Computed values

| formula | symmetry | theory | result |
|---|---|---|---|
| ScNiGa5 intermetallic | No. 123 | r²SCAN | width of the hyperbolic range of photon energy 0.00 eV; chroma C* 1; lightness L* 82; redness a* -1; yellowness b* 0.00; least plasma energy over polarisations 4.02 eV |
| strontium copper silicide (SrCuSi) | No. 194 | r²SCAN | width of the clear window above the lowest plasmon 0.00 eV; width of the hyperbolic range of photon energy 0.77 eV; chroma C* 7; lightness L* 85; redness a* -4; yellowness b* 6 |